First-principles data

compound & case & functional & ionization potential [eV] \\
\hline
ZrReS4 & Nb substituting for Re in a sheet, 1 in 6 & r²SCAN & 5.79 \\